First-principles data

Within r2SCAN+rVV10//rev-vdW-DF2, CCCH2CH2C(O)O adsorbed on Ir(100) (remark: the same calculation in rev-vdW-DF2 missed its lab check) is found to have a formation energy w.r.t. CH4(g) + H2O(g) + H2(g) of 4.85 eV.